BiSbTe3, 2D form, +0.8% biaxial strain in its plane
functional: PBEsol
softest optical mode frequency at q = 0 (negative if unstable): 42.67 cm-1

trigonal CoCu5 (space group P-3m1, no. 164)
functional: MACE-MPA-0 (machine-learned potential)
softest optical mode frequency at q = 0 (negative if unstable): 54.66 cm-1

orthorhombic K2PtSeS (space group Pmmm, no. 47)
functional: LDA
softest optical mode frequency at q = 0 (negative if unstable): 37.55 cm-1

rhombohedral molybdenum disulphide
functional: LDA
softest optical mode frequency at q = 0 (negative if unstable): 294.8 cm-1

hexagonal diamond silicon (space group P6_3/mmc, no. 194), -2.25% biaxial strain in the (0001) plane, other dimensions held
functional: revPBE
softest optical mode frequency at q = 0 (negative if unstable): 103.2 cm-1

hexagonal ordered Hg0.5Zn0.5Se (space group P6_3mc, no. 186)
functional: SevenNet-l3i5+D3(BJ) (machine-learned potential)
softest optical mode frequency at q = 0 (negative if unstable): 21.20 cm-1

rhombohedral ordered In0.5Ga0.5AlO3 (space group R3, no. 146)
functional: SevenNet-0 (machine-learned potential)
softest optical mode frequency at q = 0 (negative if unstable): 153.8 cm-1

trigonal ordered W0.5Mo0.5SSe (space group P3m1, no. 156), -2% biaxial strain in the (0001) plane
functional: GFN1-xTB (tight binding)
softest optical mode frequency at q = 0 (negative if unstable): 15.46 cm-1

wurtzite aluminum antimonide, +0.75% biaxial strain in the (0001) plane
functional: PBEsol
softest optical mode frequency at q = 0 (negative if unstable): 44.19 cm-1

orthorhombic titanium orthosilicate (space group Cmmm, no. 65), +0.75% biaxial strain in the (001) plane
functional: PBEsol
softest optical mode frequency at q = 0 (negative if unstable): 61.22 cm-1

monoclinic ordered Hf0.25Ti0.75O2 (space group C2/m, no. 12)
functional: PBE
softest optical mode frequency at q = 0 (negative if unstable): -185.2 cm-1

hexagonal close-packed tantalum metal
functional: r2SCAN
softest optical mode frequency at q = 0 (negative if unstable): -74.72 cm-1